{"compound": "ordered Cd₀.₂Zn₀.₈Se₀.₈Te₀.₂", "space_group": "Imm2", "system": "(100) face, 8.2 Å film", "method": "LDA", "ionization potential (IP) [eV]": 5.52}
{"compound": "YI₃", "space_group": "R3̄", "system": "sheet, 1 layer", "method": "HSE06+D3", "theoretical bandgap energy [eV]": 4.07}
{"compound": "ZrTiZnGa", "space_group": "I-4m2", "system": "Nb substituting for Zr, 1 in 8", "method": "r2SCAN", "D(E) averaged from about 0.4 eV below to about 0.4 eV above E_F [states/eV per atom]": 0.702}
{"compound": "Sc₃Pd₂Cu", "space_group": "P3̄m1", "system": "(101̄0) face, 11.9 Å film", "method": "r2SCAN+SOC", "work function Φ [eV]": 3.33}
{"compound": "YRu₄P₁₂", "space_group": "Im3̄", "system": "antimony incorporated on the phosphorus sublattice, 1 in 24", "method": "r2SCAN", "length of lattice vector a [Å]": 8.111, "average of the 4 shortest interatomic distances from the doping site [Å]": 2.517, "relative variation of the volume per atom [%]": 2.210}
{"compound": "In₇PAs₄Sb₂", "space_group": "R3m", "system": "neutral missing antimony atom (site 1 of 2), 42-atom cell, from the pure elements", "method": "PBEsol", "remark": "doubtful: it relaxed to a cell whose proportions differ from the given one's by over 8%", "ΔE_f [eV]": 1.33}
{"compound": "ordered Ga₀.₆Al₀.₄P₀.₆Sb₀.₄", "space_group": "R3m", "system": "(112̄0) face, 4.0 Å film", "method": "r2SCAN", "surface energy per unit area [J/m^2]": 0.51}
{"compound": "YNi₄Ga₂Al", "space_group": "R3̄m", "method": "PBEsol", "C33 [GPa]": 154.9, "C44 [GPa]": 55.31, "Poisson's ratio (Voigt–Reuss–Hill average)": 0.313, "speed of sound (longitudinal, polycrystalline) [km/s]": 5.292, "transverse wave speed c_T in a polycrystalline solid [km/s]": 2.761, "Debye temperature from elastic constants [K]": 381.8}
{"compound": "Ni3Sn", "space_group": "I4/mmm", "system": "Bi substituting for Sn, 1 in 8", "method": "HSE06", "D(E) averaged from about 0.4 eV below to about 0.4 eV above E_F [states/eV per atom]": 0.427}
{"compound": "Sc9HfAl2", "space_group": "P4/mmm", "system": "neutral Sc vacancy (site 1 of 4), 24-atom cell, from the pure elements", "method": "r2SCAN", "ΔE_f [eV]": 2.50}
{"compound": "HfMoGe", "space_group": "Pnma", "system": "(100) surface, 3.5 Å film", "method": "vdW-DF2", "D(E) averaged from about 0.2 eV below to about 0.2 eV above E_F [states/eV per atom]": 0.997}
{"compound": "AlPTe₂Se₂", "space_group": "P1", "method": "HSE06", "length of lattice vector a [Å]": 6.167, "length of lattice vector b [Å]": 6.202, "lattice constant c [Å]": 6.334, "volumetric mass density [g/cm3]": 4.226, "average nearest-neighbour interatomic distance [Å]": 2.335, "mean bond length at the Al site for 4-fold coordination [Å]": 2.526}
{"compound": "Zr₃Te₂", "space_group": "I4/mmm", "system": "bromine incorporated on the tellurium sublattice, 1 in 10", "method": "r2SCAN+D3(BJ)", "length of lattice vector a [Å]": 3.733, "lattice constant c [Å]": 18.08, "average of the 5 shortest interatomic distances from the doping site [Å]": 2.866, "relative variation of the volume per atom [%]": -0.723}
{"compound": "Mo2VO6", "space_group": "P42/mnm", "system": "neutral O vacancy (site 1 of 2), 36-atom cell", "method": "PBEsol", "D(E) averaged from about 0.4 eV below to about 0.4 eV above E_F [states/eV per atom]": 0.534, "near-E_F spin polarization [%]": 20.68, "total spin moment per cell [μB]": 3.98, "maximum local spin moment [μB]": 0.811}
{"compound": "SrInBi₂", "space_group": "P4/mmm", "system": "neutral strontium on the indium site, 32-atom cell", "method": "LDA", "D(E) averaged from about 0.4 eV below to about 0.4 eV above E_F [states/eV per atom]": 0.471}
{"compound": "Sc₃Ti₃FeBi₂", "space_group": "P6̄2m", "method": "MS0", "magnetic moment [μB per atom]": 0.33}
{"compound": "Ba₂SbSnP", "space_group": "P2₁/m", "system": "(010) face, 6.9 Å film", "method": "HSE06", "theoretical bandgap energy [eV]": 1.28}
{"compound": "YInBi₂", "system": "(110) film, about 9 Å thick", "method": "MS0", "work function Φ [eV]": 3.79}
{"compound": "Fe₂PtNi₄", "space_group": "Cm", "system": "(010) face, 5.1 Å film", "method": "r2SCAN", "theoretical bandgap energy [eV]": 0.00}
{"compound": "Pd₂NiSiGe₃", "space_group": "Cm", "method": "HSE12s", "remark": "doubtful: it includes the strain energy of another functional's geometry", "mixing energy relative to Pd₂NiGe₄ and Pd₂NiSi₄ in the R3̄m structure [meV per atom]": 7.536}
{"compound": "Ca₃Ga₄Si₂", "system": "(110) film, about 8 Å thick (on the ordered crystal's own axes), with Y for the outermost Ca", "method": "HSE06", "theoretical bandgap energy [eV]": 0.00}
{"compound": "Li₂CdSiS₄", "space_group": "I4̄", "system": "vanadium incorporated on the silicon sublattice, 1 in 4", "method": "r2SCAN", "length of lattice vector a [Å]": 5.631, "lattice constant c [Å]": 10.63, "average of the 4 shortest interatomic distances from the doping site [Å]": 2.215, "relative variation of the volume per atom [%]": 1.033}
{"compound": "LaRu₂Si₂N", "space_group": "I4/mmm", "method": "LDA", "D(E) averaged from about 0.2 eV below to about 0.2 eV above E_F [states/eV per atom]": 0.276}
{"compound": "Pd₃Ni₂", "space_group": "C2/c", "method": "vdW-DF-C09", "D(E) averaged from about 0.2 eV below to about 0.2 eV above E_F [states/eV per atom]": 1.648, "near-E_F spin polarization [%]": -79.49, "maximum local spin moment [μB]": 0.853}
{"compound": "ordered In₀.₆Ga₀.₄As₀.₅P₀.₃Sb₀.₂", "space_group": "Cm", "method": "r2SCAN", "formation energy per atom [eV/atom]": -0.31}
{"compound": "LaPb", "space_group": "I4₁/amd", "system": "(001) face, 16.6 Å film", "method": "r2SCAN+SOC", "D(E) averaged from about 0.2 eV below to about 0.2 eV above E_F [states/eV per atom]": 0.687}
{"compound": "In2TeS", "space_group": "Pmn21", "method": "PBEsol", "hole effective mass m_h* harmonically averaged over directions [m0]": 0.428, "Hill-averaged shear modulus G_H [GPa]": 17.81, "E_VRH [GPa]": 44.51, "highest Gamma-point phonon wavenumber of the calculated cell [1/cm]": 282.9, "Poisson's ratio (Voigt–Reuss–Hill average)": 0.250, "speed of sound (longitudinal, polycrystalline) [km/s]": 3.006}
{"compound": "BeZnS₂", "space_group": "Cm", "system": "(010) face, 9.0 Å film", "method": "HISS", "remark": "doubtful: it includes the strain energy of another functional's geometry", "surface energy per unit area [J/m^2]": 0.55}
{"compound": "ordered Hf₀.₅Zr₀.₅Se₁.₅Te₀.₅", "space_group": "P3̄m1", "system": "neutral missing hafnium atom, 36-atom cell", "method": "r2SCAN+D3(BJ)-ATM", "D(E) averaged from about 0.4 eV below to about 0.4 eV above E_F [states/eV per atom]": 0.338}
{"compound": "Y₃Fe₂Ge₇", "space_group": "P2/m", "system": "neutral iron self-interstitial, 24-atom cell, from the pure elements", "method": "LDA", "remark": "doubtful: it includes the strain energy of another functional's geometry", "ΔE_f [eV]": 1.53}
{"compound": "infinite-layer SrCuO₂", "space_group": "P4/mmm", "system": "lithium incorporated on the copper sublattice, 1 in 8", "method": "HSE06", "remark": "doubtful: the cells may be in different spin or electronic states, so their differences needn't come from the stated change", "D(E) averaged from about 0.4 eV below to about 0.4 eV above E_F [states/eV per atom]": 0.123}
{"compound": "VSi2", "space_group": "I4/mmm", "method": "r2SCAN", "length of lattice vector a [Å]": 3.120, "lattice constant c [Å]": 7.739}